dissociation of adsorbed SiH2Br2 into adsorbed SiHBr2 and H on Mo(111); harmonic transition-state theory on optB88-vdW//rev-vdW-DF2 (remark: the same calculation in rev-vdW-DF2 missed its lab check on barriers; it probably has a faster way to split; the saddle is mainly another motion than the bond's breaking; further bonds break past the saddle); log10 of the rate constant of the forward reaction in s⁻¹ at 200 °C 12.5; log10 of the rate constant of the forward reaction in s⁻¹ at 300 °C 12.6; log10 of the rate constant of the forward reaction in s⁻¹ at 400 °C 12.6; log10 of the backward rate constant in site⁻¹ s⁻¹ at 300 °C and unit coverages -6.5; log10 of the reaction probability per incident gas molecule at 300 °C 0.0
SiO2 with an amorphous structure, one Ar atom; transition-state theory on PBE0-D3(BJ) on r2SCAN+rVV10 geometries (remark: not checked against measurements; a learned potential made the glass; uncertain by an order of magnitude or more); log10 permeability in mol/(m s Pa) at 25 °C (dilute-gas limit, median of 5 cells) -34.8; log10 permeability in mol/(m s Pa) at 200 °C (dilute-gas limit, median of 5 cells) -27.1; log10 permeability in mol/(m s Pa) at 400 °C (dilute-gas limit, median of 5 cells) -23.2; log10 permeability in mol/(m s Pa) at 900 °C (dilute-gas limit, median of 5 cells) -19.3
La2Rh7 (R-3m), r²SCAN geometry; LAK; Sharvin conductance per unit area through the (0001) plane 0.385 ×10¹⁵ S/m²; Sharvin conductance per unit area through the (10-10) plane 0.620 ×10¹⁵ S/m²; Sharvin conductance per unit area through the (11-20) plane 0.636 ×10¹⁵ S/m²; Sharvin conductance per unit area through the (10-11) plane 0.618 ×10¹⁵ S/m²
first transition state in the aqueous cleavage of the Si-Cl bond of Si(OSiH3)3-Cl (a cluster model of SiO2 with leftover Cl) by water (helped by HF), 3 further explicit waters, etchant at 1 mol/L, associative path; at this point: Si-O forms; B3LYP-D4/C-PCM; Si-Cl bond distance (bond to the leaving group) 2.160 angstrom; magnitude of the imaginary frequency ν‡ 137 cm-1; Si-O distance (forming bond) 2.329 angstrom; angle between the incoming and leaving groups at the reaction center 178 degrees
gas-phase reaction SeCl(NMe2) → SeCl + NMe2; CCSD(T)//PBE0-D3(BJ) (remark: not checked against measurements); bond dissociation enthalpy at 298 K 234.2 kJ mol⁻¹
gallium mononitride (GaN) (P63mc), IDB*-type inversion domain boundary on the (10-10) plane; r2SCAN (remark: not checked against measurements); fault energy per unit area 323 mJ/m²
two-atom system of uncharged N and Mo in free space, minimum-energy electronic state among those found; scalar-relativistic r2SCAN; highest occupied molecular orbital energy at a separation of 0.45 Å -3.69 eV; highest occupied molecular orbital energy at a separation of 0.5 Å -3.53 eV; highest occupied molecular orbital energy at a separation of 0.6 Å -3.42 eV; highest occupied molecular orbital energy at a separation of 0.7 Å -2.96 eV; highest occupied molecular orbital energy at a separation of 0.8 Å -2.26 eV; highest occupied molecular orbital energy at a separation of 0.9 Å -3.24 eV
layered Ruddlesden-Popper perovskite Sr3Zr2O7, (001) film at -2% biaxial strain, space group Cmc21, the ideal Ruddlesden-Popper cell's axes a ≤ b; PBEsol (remark: not checked against measurements); a-axis length 4.021 angstrom; b 4.021 angstrom; c 21.204 angstrom; volume per formula unit 171.41 Å^3; avg. ∠M–X–M (X = anion linking MX₆ octahedra) 154.8 degrees
amorphous In-Zn oxide (In:Zn = 1:1), Zn atom (bonded to 4 O; 2.60 Å from the defect) at an O vacancy holding one H (charge +1; as H on metal; the missing O was bonded to 3 In and 1 Zn; nearest metals In at 2.0 Å, In at 2.3 Å, In at 2.5 Å, Zn at 2.6 Å and Zn at 2.6 Å); LAK on r2SCAN geometries (remark: such values missed their lab check; a learned potential made the glass; the sign means little, as η is near 1); C_Q (e²qQ/h) of ⁶⁷Zn -18.5 MHz
polar dissociation of an isolated CF3CH2CH3 molecule to CH3CHCF3⁺ and H⁻ by electron impact, parent molecule: 1,1,1-trifluoropropane; CCSD(T)//ωB97X-D3(BJ) (remark: not checked against measurements); 0 K thermochemical limit for the reaction 12.43 eV
copper dialuminide (CuAl2) (I4/mcm), self-supporting film (orientation (101), thickness 1.12 nm), atomic layers: 18, termination: Al on Cu (both faces), unrelaxed first interlayer spacing: 0.34 Å, temperature: 300 K, current direction: [1-1-1]; RPBE on rescaled r2SCAN geometries (remark: not checked against measurements; partly reconstructed from the ideal cut); conductance per unit width in the ballistic limit (Fermi energy shifted by -0.2 eV) 8.72 G₀/nm; conductance per unit width in the ballistic limit (Fermi energy shifted by -0.1 eV) 8.22 G₀/nm; conductance per unit width in the ballistic limit (Fermi energy shifted by +0.1 eV) 8.64 G₀/nm; conductance per unit width in the ballistic limit (Fermi energy shifted by +0.2 eV) 8.89 G₀/nm
two-atom system of uncharged Cr and Rh in free space, lowest state found, E_int/Vnn, with Vnn the nuclear repulsion energy; scalar-relativistic r2SCAN (remark: not checked against measurements); screening function χ at an internuclear separation of 0.25 Å 0.177; screening function χ at an internuclear separation of 0.3 Å 0.138; screening function χ at an internuclear separation of 0.35 Å 0.108; screening function χ at an internuclear separation of 0.4 Å 0.0859; screening function χ at an internuclear separation of 0.45 Å 0.0693; screening function χ at an internuclear separation of 0.5 Å 0.0566
RuCp2 adsorbed on fluorinated monoclinic HfO2(-111), with 18.3 F per nm², molecular adsorbate, areal density 0.76 nm⁻²; r2SCAN+rVV10 (remark: the surface is metastable, as it has a lower form); surface deformation energy 0.05 eV; adsorbate deformation energy 0.01 eV; adsorbate-slab interaction energy, excluding deformation energies -0.69 eV; dispersion component of the adsorption energy from the nonlocal correlation functional -0.42 eV
V-doped 2H-WS2 (P63/mmc) with 4.17% of W sites substituted (7.7×10²⁰ cm⁻³), ordered uncharged dopants in a bulk layered crystal, r2SCAN+rVV10-optimized lattice of the undoped material, spin-orbit effects ignored; r2SCAN on r2SCAN+rVV10 geometries (remark: not checked against measurements); rms hole–defect scattering matrix element of the dopant multiplied by supercell volume Ω, for q = 0.66 Å⁻¹ at 0.67 eV from the valence band maximum 81 eV Å³
zinc blende GaN with Ca on 8.33% of the cation sites and Ta on 4.17% of the cation sites, stress-free, one quasi-random Ga42Ca4Ta2N48 cell; r2SCAN+rVV10; effective coordination number around N 3.8; average length of bonds to N 1.958 angstrom
bond cleavage in Si2H6* yielding SiH3SiH2* and H* on the Ni/Si-terminated (111) facet of NiSi decorated with Si adatoms at 2.6 nm⁻², surface cell area 1.16 nm²; r2SCAN+rVV10//rev-vdW-DF2 (remark: not checked against measurements); ΔE_rxn (species adsorbed separately) -0.96 eV
non-crystalline In–Ga–Zn oxide with [In]:[Ga]:[Zn] = 1:3:2, In atom (with a share of the trapped electrons; neighbours O at 2.10, 2.10, 2.16, 2.43 and 2.59 Å; nearest metal Ga at 2.60 Å; 2.71 Å from the defect) at interstitial H (charge -1; as a hydroxyl; nearest metals Zn at 2.4 Å, In at 2.7 Å, Ga at 2.7 Å, Zn at 2.7 Å and In at 2.8 Å); HSE06 ΔSCF on r2SCAN geometries (remark: not checked against measurements; a learned potential made the glass; metals trap two of the electrons, and in HSE06 such forms are almost never as stable as charge +1; includes a lasting rearrangement of the glass; without the cell's charged background, about 0.2 eV higher per unit of positive charge); ΔBE(In 3d) relative to the In mean in the defect-free film -0.91 eV
the reaction CH2CHC* → CHCHC* + H* on Ir(211); rev-vdW-DF2 (remark: this method missed its lab check); activation barrier relative to the adsorbed reactant 0.20 eV
tantalum(III) nitride (TaN) (P-6m2), self-supporting film (orientation (11-20), thickness 1.17 nm), 8-atomic-layer-thick film; r2SCAN (remark: magnetic here, unlike the bulk, perhaps spuriously; functionals differ widely on its moments; another spin state competes); g(EF), electronic density of states per atom at the Fermi level 0.254 states/(eV atom)
low-density amorphous InGaZnO4 (4.75 g/cm³), O atom (bonded to 2 In and 1 Ga; 3.55 Å from the defect) at interstitial H (charge -1; as a hydroxyl; nearest metals Ga at 2.3 Å, Zn at 2.5 Å, Ga at 2.7 Å, Ga at 2.8 Å and Zn at 3.0 Å); r2SCAN (remark: such values missed their lab check; a learned potential made the glass; it may ionize in a larger cell; metals trap two of the electrons, and in HSE06 such forms are almost never as stable as charge +1; includes a lasting rearrangement of the glass); ¹⁷O quadrupole coupling C_Q (eQV_zz/h) 5.27 MHz; quadrupolar asymmetry parameter ηQ 0.60
interstitial B solute at the [001] Σ5 (310) symmetric tilt grain boundary in C1 NiSi2, most favorable interstitial site, 1 solute per 0.92 nm² of boundary; r2SCAN (remark: not checked against measurements); segregation energy referenced to an interstitial site in bulk NiSi2 (negative values favor segregation) -3.47 eV
the reaction CH3CH2C(O)CCHCHC* → CH3CH2CO* + CCHCHC* on Co(0001); harmonic transition-state theory on optB88-vdW//rev-vdW-DF2 (remark: the same calculation in rev-vdW-DF2 missed its lab check on barriers); log10 of the rate constant of the forward reaction in s⁻¹ at 200 °C 7.7; log10 of the rate constant of the forward reaction in s⁻¹ at 300 °C 8.7; log10 of the rate constant of the forward reaction in s⁻¹ at 400 °C 9.3; log10 of the backward rate constant in site⁻¹ s⁻¹ at 300 °C and unit coverages 9.9
a-Si3N4 slab terminated by NH2 (4.3 nm⁻²) and NH (4.3 nm⁻²), pyridine adsorbed, 1.16 nm² supercell, gas pressure 10 Pa; transition-state theory on r2SCAN+rVV10 (remark: not checked against measurements; one patch of a glass that a learned potential made; the slab has a lower form); log10(equilibrium coverage) of the molecularly adsorbed species at 250 °C, as a fraction of sites and with reactions neglected -7.2
H_i near the o-Hf0.5Zr0.5O2(100)/a-SiO2 interface, site in a-SiO2 at 2.8 Å from interface no. 2, bound to 1 O in the +1 state and to 1 Si plus 1 Zr in the -1 state; HSE06 (remark: one site in one model; its depth differs with its charge; this method missed its lab check; includes rebonding); mass-weighted displacement ΔQ between charge states +1 and -1 6.9 amu^½ Å
gaseous HNCO, name: isocyanic acid; r2SCAN-D4//ωB97X-D3(BJ) (remark: this method's mean absolute error is over its lab check's limit; the ion is at best metastable); EA (adiabatic) -0.41 eV
Ge-doped In2O3 (Ia-3, 9.5×10²⁰ cm⁻³, 3.12% of In sites substituted), periodic array of neutral dopants, site beside 6 O, at the undoped r2SCAN lattice, a competing form, moved to the site beside 6 O, site symmetry 2; r2SCAN (remark: not checked against measurements); energy relative to the preferred form with site symmetry -3 0.23 eV; average Ge nearest-neighbor distance 1.983 angstrom; shortest distance from Ge to an atom in its first coordination shell 1.918 angstrom; longest bond distance from Ge to its first coordination shell 2.066 angstrom; distance of Ge from the ideal lattice position 0.00 angstrom
hydroxylated monoclinic ZrO2(-111), with 4.5 bridging OH per nm², surface Zr atom (bonded to 6 O, and to N of the adsorbate; 1.5 Å below the adsorbate-free surface's top heavy atom) beside intact adsorbed pyridine, coverage 0.75 per nm²; HSE06 ΔSCF on r2SCAN+rVV10 geometries (remark: its lab check passed, but had no case like this; its calibration, in a metal, may not carry over; less sure for a transition metal in a compound); Zr 3d5/2 XPS peak position on a binding-energy scale zeroed at the adsorbate-free surface's vacuum level and calibrated with one measured line 185.90 eV
bare Cu(111) versus methylated amorphous SiO2 (a model of SiOCH), with 2.8 Si-CH3 and 1.4 OH per nm², initial uptake of SiH2I2 with no inhibitor, precursor at 10 Pa; transition-state theory on optB88-vdW//r2SCAN+rVV10 (no better than guessing on published processes) (remark: r2SCAN+rVV10 missed its lab check on sticking probabilities; first steps on ideal surfaces, not a film's selectivity; one patch of a glass that a learned potential made; the slab may have a lower form; this approach missed its lab check on selectivity; uptake on Cu(111) may be too high); orders of magnitude by which uptake on Cu(111) is faster than on SiOCH at 250 °C 8.3; orders of magnitude by which uptake on Cu(111) is faster than on SiOCH at 400 °C 7.7; orders of magnitude by which uptake on Cu(111) is faster than on SiOCH at 550 °C 7.3
Ti5Si3 (P63/mcm), Si vacancy; PBEsol (remark: the same calculation in r2SCAN missed its lab check on diffusion in compounds); effective defect formation energy in the stoichiometric compound at 300 °C 2.16 eV
amorphous In-Ga-Zn oxide (In:Ga:Zn = 2:3:1), O atom (of those within 4 Å) whose 1s level changes most at an O vacancy (charge 0); LAK on r2SCAN geometries (remark: such values missed their lab check; a learned potential made the glass; some sites may ionize in a larger cell); ¹⁷O NMR quadrupolar coupling magnitude abs(C_Q), averaged over 7 sites 3.84 MHz; ¹⁷O C_Q magnitude (min of 7 sites) 2.80 MHz; ¹⁷O C_Q magnitude (max of 7 sites) 5.21 MHz; 1σ scatter of absolute ¹⁷O C_Q values over 7 sites 0.84 MHz
single Ru adatom on the hcp Ru (10-11) surface, unreconstructed surface, lowest-energy termination; r2SCAN + transition-state theory with r2SCAN vibrations (remark: this method missed its lab check; uses lower magnetic states in which it wasn't relaxed); log10[Dd (cm²/s)] along [010] at T = 300 °C -11.9; log10 of the mass-transfer surface diffusivity δs·Ds in cm^3/s along [010] at 100 °C -34.2; log10 of the mass-transfer surface diffusivity δs·Ds in cm^3/s along [010] at 300 °C -25.7; log10 of the mass-transfer surface diffusivity δs·Ds in cm^3/s along [010] at 400 °C -23.3
coincidence interface of Si-terminated CoSi2(111) with Al-terminated α-Al2O3(0001), 7:4 supercell match, relative rotation 19.1°, with the strain (4.5% and 4.5%) applied to Al2O3; RPBE (remark: the same calculation in r2SCAN missed its lab check; an idealized interface; the partner is strained, as a thick film wouldn't be); interfacial work of adhesion 0.30 J/m^2